cubic Y2O3 [Ia-3], Zr on Y's site next to Zr on Y's site, charge -1, spin 1/2, on the Y site with 6 O at a mean 2.28 Å and the Y site with 6 O at a mean 2.28 Å, about C1 symmetry, nucleus: Zr with 6 O at 2.16 to 2.26 Å, part of the defect and with the most spin; HSE06 hybrid DFT (remark: hardly checked against measurements for such a metal; the orbital term is left out, and may be large; the isotropic part lacks core polarization); ⁹¹Zr anisotropic hyperfine coupling constant b (A∥ = a + 2b) -10.6 MHz
2H-WSe2 [P63/mmc], Cl on Se's site next to a vacancy of Se, 2H polytype, at the measured lattice, charge 0, C1 symmetry, local vibrational mode: the only one; r2SCAN meta-GGA (remark: may lie within the host's longitudinal optical band); fraction of the mode's kinetic energy localized on the defect's Cl atom 0.51; fraction of the mode's kinetic energy on a W atom 2.43 Å from the defect's Cl atom (largest fraction among 3 such atoms) 0.08; squared amplitude of the normalized mass-weighted eigenvector on a W atom 2.43 Å from the defect Cl, 2nd largest of 3 such values 0.05; mode KE fraction on one W at 2.43 Å from defect Cl (3rd highest of 3 values) 0.04; angle between the c axis and the displacement of the defect Cl atom 12 °
AlN, substitutional Sc impurity at the Al site adjacent to a substitutional Si impurity at the Al site, charge 0, spin 1/2, about C1 symmetry, nucleus: Al with 4 N at 1.87 to 1.90 Å, 5.29 Å from the atom with the most spin; HSE06 hybrid DFT (remark: the isotropic part lacks core polarization); ²⁷Al isotropic hyperfine coupling constant 25.4 MHz; axial part b of the aluminum-27 hyperfine interaction (A∥ = A_iso + 2b) 0.87 MHz
amorphous indium gallium zinc oxide with an atomic ratio of In:Ga:Zn = 1:1:4, Zn atom (bonded to 4 O; 3.73 Å from the defect) at interstitial H (charge -1; as a hydroxyl; nearest metals Zn at 2.3 Å, Zn at 2.5 Å, Zn at 2.5 Å, Zn at 2.6 Å and Ga at 2.9 Å); HSE06 on r2SCAN geometries (remark: such values missed their lab check; a learned potential made the glass; it may ionize in a larger cell; metals trap two of the electrons, and in HSE06 such forms are almost never as stable as charge +1; includes a lasting rearrangement of the glass); C_Q(⁶⁷Zn) 32.6 MHz